First-principles data

Q: What does PBEsol on HSE06 bands+SOC give for Y2SSe2 (space group #71) (biaxially strained by -1.5% in the (100) plane)?
A: The mean mobility of electrons over crystal directions at 300 K is 61.81 cm²/Vs, the mean mobility of electrons parallel to the strained plane at T = 300 K is 46.12 cm²/Vs, the μn (300 K, normal to strain plane) is 93.18 cm²/Vs, the μh (300 K, directional average) is 65.25 cm²/Vs, the average hole mobility in the strained plane at 300 K is 51.03 cm²/Vs and the hole mobility μh normal to the plane of strain at 300 K is 93.69 cm²/Vs.

Task: estimate the WC result for Al4PAs3 (space group #38) (under 2 GPa).
Answer: calculated minimum direct band gap 1.244 eV

Task: estimate the SCAN result for HfZrO4 (space group #7) (biaxially strained by -0.5% in the (001) plane).
Answer: calculated minimum direct band gap 4.700 eV

Task: estimate the r²SCAN+SOC result for CaAu2Si (space group #166).
Answer: heat of formation -0.49 eV/atom

Q: What does rVV10 give for ScBiSb2Se2Te4 (space group #6)?
A: The atomic volume is 31.9 A^3/atom.

Q: What does PET-OMAD-S (machine-learned potential) give for RbTlSe (space group #160)?
A: The heat of formation is -0.69 eV/atom.

Q: What does r²SCAN give for Sr2MnZnO2Se2 (space group #8)?
A: The atomic volume is 21.0 A^3/atom.

Q: What does PBEsol on HSE06 bands+SOC give for zinc-blende CdSe (space group #216) (uniaxially strained by +1% along [110])?
A: The mean mobility of electrons over crystal directions at 300 K is 765.6 cm²/Vs, the μn (∥ stress, 300 K) is 767.9 cm²/Vs, the mean electron mobility transverse to the applied stress at 300 K is 764.5 cm²/Vs, the μh (300 K, directional average) is 48.52 cm²/Vs, the longitudinal hole mobility μh (along the stress, T = 300 K) is 39.17 cm²/Vs and the 300 K mobility of holes averaged over directions perpendicular to the stress is 53.20 cm²/Vs.
Experiment gives unstrained CdSe (zincblende, F-43m) a hole mobility of 10 cm²/(V s) (intrinsic). Experiment gives unstrained CdSe (β, F-43m) an electron mobility of 500 cm²/(V s) (single crystal, 300 K, largest measured, nearly pure).

Q: What does optB88-vdW give for KInRuH6 (space group #149)?
A: The calculated VBM–CBM gap is 2.04 eV.

Q: What does AM05 give for In4Ni4BiSb3 (space group #215)?
A: The electronic DOS in a window of about ±0.4 eV centered on the Fermi energy is 0.424 states/eV per atom.

Task: estimate the PBEsol result for δ-Ga2O3 (under 3 GPa).
Answer: calculated minimum direct band gap 2.699 eV
In the lab, Ga2O3 (β, C2/m) at ambient pressure shows a smallest direct gap of 4.9 eV (ARPES).

Task: estimate the PBEsol result for Ba4LiZn (space group #123).
Answer: elastic stiffness constant C33 17.88 GPa, elastic stiffness constant C44 10.17 GPa, Poisson's ratio from the Hill-averaged bulk and shear moduli 0.197, longitudinal sound velocity vl (polycrystalline) 2.464 km s⁻¹, transverse sound velocity vt of the polycrystalline aggregate 1.514 km s⁻¹ and θD^el 142.4 K

Q: What does WC give for GaTaO4 (space group F-43m) (remark: without LO-TO splitting)?
A: The highest phonon wavenumber at q = 0 (without LO–TO splitting) is 1037 1/cm.

Task: estimate the G0W0+BSE result for CsKH2S2 (space group Pm) (+2% biaxial strain in the (100) plane).
Answer: exciton binding energy (lowest direct state) 0.798 eV, E_opt (first bright exciton) 4.917 eV and n(589 nm) with excitonic effects 1.738

Q: What does HSE06 give for V4Ge3Sn (space group #160)?
A: The atomic volume is 17.9 A^3/atom.

Q: What does OFR2 give for CdSbO2Cl (space group #11)?
A: The mh* (harmonic average over directions) is 1.172 m₀.

Q: What does PBEsol give for Li4MgN2 (space group #166)?
A: The calculated VBM–CBM gap is 0.28 eV.

Q: What does HSE06 give for Co2HfGa (space group #123)?
A: The atomic volume is 13.4 A^3/atom.

Task: estimate the HLE16 result for Cs4SeTe (space group R-3m) (remark: doubtful).
Answer: mh* (harmonic average over directions) 4.168 m₀

Q: What does PBEsol give for CuAlSe2 (space group #84) (biaxially strained by +1.5% in the (001) plane) (remark: without LO-TO splitting)?
A: The highest phonon wavenumber at q = 0 (without LO–TO splitting) is 427 1/cm.

Q: What does PET-OMat-S (machine-learned potential) give for half-Heusler HfIrBi?
A: The heat of formation is -0.58 eV/atom.

Q: What does rVV10 give for Ti2HgBr4 (space group #12) (remark: doubtful: it includes the strain energy of another functional's geometry)?
A: The heat of formation is -1.13 eV/atom.

Q: What does PET-MAD-S 1.6 (machine-learned potential) give for Lu3C2 (space group #164)?
A: The K0 is 71 GPa.

Q: What does optB88-vdW give for ScAuZn2 (space group #139) (lattice fixed to that of ScIrZn2)?
A: The electronic DOS in a window of about ±0.2 eV centered on the Fermi energy is 0.493 states/eV per atom and the mean Fermi velocity ⟨vF⟩ is 4.442 10⁵ m/s.